DFT results

When an isolated Cu adatom on Cu(100) with in-surface Ir at a concentration of 1/4 ML is calculated with transition-state theory on r2SCAN+rVV10 (remark: not checked against measurements; the adatom is partly embedded, or the surface buckles under it; the added element's arrangement is assumed), the rate per path of hopping in the easiest direction (25 °C) is 38000 s⁻¹, the rate per path of hopping in the easiest direction (100 °C) is 1.5e+06 s⁻¹, the rate per path of hopping in the easiest direction (250 °C) is 1e+08 s⁻¹ and the rate per path of hopping in the easiest direction (400 °C) is 1.1e+09 s⁻¹.

When a single Mo adatom on two layers of pseudomorphic Pt on Ru(0001) is calculated with transition-state theory on PBEsol with r2SCAN+rVV10's prefactor (remark: not checked against measurements; the adatom is metastable, as it's lower once it enters or rearranges the surface; functionals disagree on its spin; the added element's arrangement is assumed), the rate per path of hopping in the easiest direction (25 °C) is 4.1e+09 s⁻¹, the rate per path of hopping in the easiest direction (100 °C) is 1.5e+10 s⁻¹ and the rate per path of hopping in the easiest direction (250 °C) is 6.4e+10 s⁻¹.